Pt₃Au/Pt(111) at 25 °C and 1000 Pa was studied in PBE, where its lowest exchange energy with the second layer equals 0.35 eV, its barrier of O + H equals 1.13 eV, its barrier of OH + H equals 0.27 eV and its log10 of the cleaning time in seconds equals 5.54. Within r²SCAN, α-lithium metaaluminate is found to have a hole self-trapping energy of 0.73 eV and a depth of the self-trapped hole's level of 2.25 eV.